Calculated properties

Crystal, Space group, System, Theory, Remark, Ordinary weak-field Hall coefficient at 295 K (negative if electron-like) (field along a) [×10⁻¹⁰ m³/C], Ordinary weak-field Hall coefficient at 295 K (negative if electron-like) (field along b) [×10⁻¹⁰ m³/C], Ordinary weak-field Hall coefficient at 295 K (negative if electron-like) (field along c) [×10⁻¹⁰ m³/C], Ordinary weak-field Hall coefficient at 295 K (negative if electron-like) (averaged over directions) [×10⁻¹⁰ m³/C]
Zr3Cu4Si4, No. 71, "relaxed using the r2SCAN functional, a the shortest axis and c the longest", r2SCAN + spin-orbit coupling + Boltzmann transport with a constant mean free path, the same calculation in r2SCAN missed its lab check, -1.47, 3.35, 6.15, 2.68